DFT results

Within DFT-r2SCAN, an O atom (bonded to 1 In and 3 Zn; 3.40 Å from the defect) at an O vacancy (charge +2; the missing O was bonded to 2 In and 2 Zn; nearest metals In at 2.2 Å, Zn at 2.5 Å, Zn at 2.5 Å, In at 2.7 Å and In at 3.2 Å) in amorphous ternary oxide containing indium and zinc in a mole ratio of 1 to 3 (remark: such values missed their lab check; a learned potential made the glass) is found to have a ¹⁷O QCC (C_Q) of 4.06 MHz and a quadrupolar asymmetry of 0.87.

Within LAK on r2SCAN geometries, an O atom (bonded to 1 In and 3 Zn; 3.55 Å from the defect) at interstitial H (charge +1; as a hydroxyl; nearest metals Zn at 2.3 Å, Zn at 2.4 Å, Ga at 2.5 Å, In at 2.9 Å and In at 2.9 Å) in amorphous In-Ga-Zn-O (In:Ga:Zn = 2:1:3) (remark: such values missed their lab check; a learned potential made the glass) is found to have a ¹⁷O QCC (C_Q) of 1.35 MHz.